DFT results

r²SCAN+rVV10 predicts that HgMnSe2 (space group R-3m) has a field gradient Vzz (Hg) of 0.10 ×10²¹ V/m², a field gradient's asymmetry (Hg) of 0.00, a quadrupole coupling size (Hg) of 0.926 MHz, a highest NQR line (Hg) of 0.463 MHz and a field gradient Vzz (Se) of -0.30 ×10²¹ V/m².
r²SCAN gives GdAu2Zn3 (space group P6/mmm) a field gradient Vzz (Au) of -12.2 ×10²¹ V/m² and a field gradient's asymmetry (Au) of 0.00.
r²SCAN predicts that MoPt14Cu (space group P4/mmm) has a field gradient Vzz (Mo) of -0.43 ×10²¹ V/m², a quadrupole coupling size (Mo) of 0.228 MHz and a highest NQR line (Mo) of 0.068 MHz.
r²SCAN predicts that FeIr intermetallic (space group Pnma, #62) has a field gradient Vzz (Ir) of -4.86 ×10²¹ V/m², a field gradient's asymmetry (Ir) of 0.67, a quadrupole coupling size (Ir) of 96.0 MHz and a highest NQR line (Ir) of 51.4 MHz.